Computed values

At the HSE06 on r2SCAN geometries level, a Ga atom (bonded to 4 O; 2.60 Å from the defect) at interstitial H (charge -1; as a hydroxyl; nearest metals Ga at 2.3 Å, Ga at 2.4 Å, Ga at 2.6 Å, Ga at 2.7 Å and Zn at 3.1 Å) in amorphous ternary oxide containing gallium and zinc in a mole ratio of 5 to 1 (remark: such values missed their lab check; a learned potential made the glass; metals trap two of the electrons) shows a C_Q (e²qQ/h) of ⁷¹Ga of -21.7 MHz.